At the GGA-PBEsol level, Li$_{3}$TaO$_{4}$ [Pmn2$_{1}$] (under 2.5 GPa) shows an average electron effective mass of 1.04 m0.
According to HSE06+D3(BJ), YHCl2 [P63/mmc] has an average electron effective mass of 0.78 m0.
At the GGA-PBEsol level, CaInGaTe$_{4}$ [I$\bar{4}$] shows an average electron effective mass of 0.22 m0.
According to rVV10, WS$_{2}$ [P$\bar{6}$m2] (under 3 GPa) has an average electron effective mass of 0.58 m0.
At the GGA-PBEsol level, ordered Ga$_{0.5}$Al$_{0.5}$N [Cm] (biaxially strained by -2.4% in the (001) plane, cell otherwise fixed) shows an average electron effective mass of 0.26 m0.
At the r²SCAN level, BaNb2O6 [Pmma] (-0.8% biaxial strain in the (010) plane) (remark: doubtful: the result may have an error that comes from the set-up or the analysis) shows an average electron effective mass of 0.66 m0.
At the BEEF-vdW level, LiAgPbSe2 [P2/c] shows an average electron effective mass of 0.36 m0.
At the GLLB-SC level, C4H10 [P21/c] (at 1 GPa) (remark: doubtful) shows an average electron effective mass of 2.07 m0.
At the TASK level, Cd$_{3}$PbS$_{3}$Se [Amm2] shows an average electron effective mass of 0.27 m0.
At the TASK level, CISb [Pmmn] shows an average electron effective mass of 1.06 m0.
At the GGA-PBEsol level, rosiaite (PbSb$_{2}$O$_{6}$) shows an average electron effective mass of 0.40 m0.
At the r2SCAN+D3(BJ) level, SO$_{2}$ [Cc] shows an average electron effective mass of 2.82 m0.
According to AM05, Ag$_{4}$Ge$_{2}$S$_{4}$TeSe [Cm] (-1% (001) biaxial strain) has an average electron effective mass of 0.11 m0.
At the GGA-PBEsol level, KAg$_{3}$CdC$_{6}$N$_{6}$ [P312] shows an average electron effective mass of 0.50 m0.
According to HSE06+D3, C$_{18}$H$_{16}$N$_{2}$O$_{4}$ [P$\bar{1}$] (remark: doubtful) has an average electron effective mass of 2.94 m0.
At the GGA-PBEsol level, Mg3ZnSe3Te [Pm] shows an average electron effective mass of 0.16 m0.